{"formula": "tetragonal SrLa2Pd2", "sg": "#127", "xc": "DFT-r2SCAN", "density of states at the Fermi level [per eV per atom]": 0.80}
{"formula": "tetragonal Nb2VB2", "sg": "#127", "xc": "DFT-r2SCAN", "density of states at the Fermi level [per eV per atom]": 0.32}
{"formula": "orthorhombic La2Pt3Al4Si2", "sg": "#65", "xc": "DFT-r2SCAN", "density of states at the Fermi level [per eV per atom]": 0.43}
{"formula": "tetragonal Cu5ZnP", "sg": "#123", "xc": "DFT-r2SCAN", "density of states at the Fermi level [per eV per atom]": 0.33}
{"formula": "trigonal Y3P2Te", "sg": "#164", "xc": "DFT-r2SCAN", "density of states at the Fermi level [per eV per atom]": 0.22}
{"formula": "orthorhombic La4Ni3Zn", "sg": "#25", "xc": "DFT-r2SCAN", "density of states at the Fermi level [per eV per atom]": 0.90}
{"formula": "tetragonal Y4CuAg", "sg": "#123", "xc": "DFT-r2SCAN", "density of states at the Fermi level [per eV per atom]": 0.79}
{"formula": "tetragonal Sc3Ni2Ga", "sg": "#123", "xc": "DFT-r2SCAN", "density of states at the Fermi level [per eV per atom]": 0.63}
{"formula": "Fr2LiEuAt6", "sg": "Fm-3m", "xc": "r2SCAN+rVV10", "density of states at the Fermi level [per eV per atom]": 0.76}
{"formula": "triclinic Rh13Al2", "sg": "#2", "xc": "DFT-r2SCAN", "density of states at the Fermi level [per eV per atom]": 1.00}
{"formula": "Pu2C3-type thorium sesquicarbide", "xc": "DFT-r2SCAN", "density of states at the Fermi level [per eV per atom]": 0.37}
{"formula": "tetragonal NbPtGa2", "sg": "#123", "xc": "DFT-r2SCAN", "density of states at the Fermi level [per eV per atom]": 0.47}
{"formula": "tetragonal YNb2Co2", "sg": "#139", "xc": "DFT-r2SCAN", "density of states at the Fermi level [per eV per atom]": 0.66}
{"formula": "orthorhombic CsScAmSe5", "sg": "#63", "xc": "r2SCAN+rVV10", "density of states at the Fermi level [per eV per atom]": 0.33}
{"formula": "Ca2NiIrSn4", "sg": "Amm2", "xc": "DFT-r2SCAN", "density of states at the Fermi level [per eV per atom]": 0.37}
{"formula": "tetragonal SrCu6As4", "sg": "#139", "xc": "DFT-r2SCAN", "density of states at the Fermi level [per eV per atom]": 0.32}
{"formula": "Y2Ir5Zn5", "sg": "Pmmm", "xc": "DFT-r2SCAN", "density of states at the Fermi level [per eV per atom]": 0.54}
{"formula": "orthorhombic ZrTa5Mo6", "sg": "#71", "xc": "DFT-r2SCAN", "density of states at the Fermi level [per eV per atom]": 0.80}
{"formula": "tetragonal CrFeNi2", "sg": "#123", "xc": "DFT-r2SCAN", "density of states at the Fermi level [per eV per atom]": 0.48}
{"formula": "monoclinic Ba12Pt5In", "sg": "#12", "xc": "r2SCAN+rVV10", "density of states at the Fermi level [per eV per atom]": 0.57}
{"formula": "monoclinic Y2CrMnSi2C", "sg": "#8", "xc": "DFT-r2SCAN", "density of states at the Fermi level [per eV per atom]": 0.24}
{"formula": "hexagonal SrHgPb", "sg": "#186", "xc": "DFT-r2SCAN", "density of states at the Fermi level [per eV per atom]": 0.12}
{"formula": "monoclinic CaPdUSe3", "sg": "#11", "xc": "DFT-r2SCAN", "density of states at the Fermi level [per eV per atom]": 0.24}
{"formula": "tetragonal La10US16", "sg": "#81", "xc": "DFT-r2SCAN", "density of states at the Fermi level [per eV per atom]": 0.33}
{"formula": "monoclinic Ca3NiCu3", "sg": "#12", "xc": "DFT-r2SCAN", "density of states at the Fermi level [per eV per atom]": 0.44}
{"formula": "tetragonal ScNbCo2", "sg": "#123", "xc": "DFT-r2SCAN", "density of states at the Fermi level [per eV per atom]": 0.53}
{"formula": "orthorhombic W5Mo6Al", "sg": "#71", "xc": "DFT-r2SCAN", "density of states at the Fermi level [per eV per atom]": 0.65}
{"formula": "tetragonal TaNi7As2", "sg": "#139", "xc": "DFT-r2SCAN", "density of states at the Fermi level [per eV per atom]": 0.54}
{"formula": "Y6Rh2In", "sg": "Immm", "xc": "DFT-r2SCAN", "density of states at the Fermi level [per eV per atom]": 0.72}
{"formula": "orthorhombic Sr2Au3Bi", "sg": "#69", "xc": "DFT-r2SCAN", "density of states at the Fermi level [per eV per atom]": 0.30}
{"formula": "rhombohedral Ti2Ir3In2", "sg": "#166", "xc": "DFT-r2SCAN", "density of states at the Fermi level [per eV per atom]": 0.36}
{"formula": "CsNiPaTe3", "sg": "P21/m", "xc": "r2SCAN+rVV10", "density of states at the Fermi level [per eV per atom]": 0.34}